| Crystal | Space group | Case | experiment | Theory | Result |
|---|---|---|---|---|---|
| manganese tungstate | I4_1md | - | MnWO4 (huebnerite, P2/c): density 7.265 g/cm³ (single crystal, calculated from unit cell) | DFT (PBEsol) | density 7.60 g/cm³ |
| Pb(OH)4 | Fdd2 | - | - | r2SCAN+rVV10 | density 5.99 g/cm³; energy above competing phases 38 meV/atom; cohesive energy 3.67 eV/atom |
| Sc2CICl | P3m1 | - | - | r2SCAN+rVV10 | density 4.27 g/cm³; cohesive energy 5.25 eV/atom |
| Rb2PtCl5 | P4/mmm | - | - | r2SCAN+rVV10 | density 3.83 g/cm³; energy above competing phases 38 meV/atom; cohesive energy 3.35 eV/atom; states at Fermi level 0.05 per eV per atom |
| NiPd2Te2 | P-4m2 | - | - | DFT (r2SCAN) | density 9.08 g/cm³; cohesive energy 3.70 eV/atom; states at Fermi level 0.60 per eV per atom |
| Ba4Fe4O9 | Cmmm | - | - | r2SCAN+U | density 5.88 g/cm³ |
| Na5Tl3Fe2O10 | C2/m | - | - | r2SCAN+U | density 6.70 g/cm³; energy above competing phases 37 meV/atom |
| CsHgCoF6 | I-4m2 | - | - | r2SCAN+U | density 5.39 g/cm³ |
| La3SiBi2 | C2/m | - | - | DFT (r2SCAN) | density 7.10 g/cm³; energy above competing phases 65 meV/atom; cohesive energy 4.58 eV/atom; states at Fermi level 0.19 per eV per atom |
| Na2CaAs | P4/nmm | - | - | r2SCAN+rVV10 | density 2.49 g/cm³; energy above competing phases 105 meV/atom; cohesive energy 2.56 eV/atom; states at Fermi level 0.17 per eV per atom |
| YBiTe3 | R3m | - | YBiTe3 (Bi2Te2S type, R-3m): density 6.78 g/cm³ (directly measured density) | r2SCAN+rVV10 | density 6.55 g/cm³; energy above competing phases 26 meV/atom; cohesive energy 3.83 eV/atom |
| cadmium arsenate | R-3m | - | - | DFT (r2SCAN) | density 6.04 g/cm³; cohesive energy 3.81 eV/atom |
| CdWCl6 | P-6m2 | nonmagnetic calculation | - | r2SCAN+D4 | density 3.03 g/cm³ |
| YMnGa | P6_3/mmc | - | - | DFT (r2SCAN) | density 5.65 g/cm³; energy above competing phases 47 meV/atom; cohesive energy 3.86 eV/atom; states at Fermi level 0.31 per eV per atom |
| Cd2Co3O8 | C2/m | - | - | DFT (r2SCAN) | density 6.28 g/cm³; cohesive energy 4.19 eV/atom |
| MnFeO3(OH) | P2_1 | - | - | r2SCAN+U | density 4.80 g/cm³ |
| Na4Ni3MnO8 | R-3m | - | - | PBE+U | density 4.42 g/cm³; states at Fermi level 0.46 per eV per atom |
| boron nitride | P6_3/mmc | - | density 2.25 g/cm³ (hexagonal, theoretical), cohesive energy 6.6 eV per atom (hexagonal) | r2SCAN+rVV10 | density 2.17 g/cm³; energy above competing phases 14 meV/atom; cohesive energy 6.94 eV/atom |
| NaCr2O4 | Pnma | - | - | DFT (r2SCAN) | density 4.67 g/cm³; energy above competing phases 1 meV/atom; cohesive energy 5.06 eV/atom; states at Fermi level 0.25 per eV per atom |
| bismuth triborate | R3 | - | BiB3O6 (C2): density 4.9 g/cm³ | DFT (r2SCAN) | density 6.55 g/cm³; energy above competing phases 81 meV/atom; cohesive energy 6.02 eV/atom |
| MgCo3B2 | P6222 | no spin | - | DFT (r2SCAN) | density 6.39 g/cm³; cohesive energy 4.87 eV/atom; states at Fermi level 0.868 per eV per atom |
| LiEu2IrO6 | P2_1/c | - | - | DFT (PBE) | density 8.21 g/cm³; energy above competing phases -40 meV/atom; cohesive energy 5.23 eV/atom; states at Fermi level 1.25 per eV per atom |
| YPtAl | P-62m | - | - | DFT (r2SCAN) | density 8.76 g/cm³; energy above competing phases 33 meV/atom; cohesive energy 5.67 eV/atom; states at Fermi level 0.65 per eV per atom |
| Hf7O11N2 | P1 | - | - | DFT (PBE) | density 10.31 g/cm³; energy above competing phases 66 meV/atom; cohesive energy 7.57 eV/atom |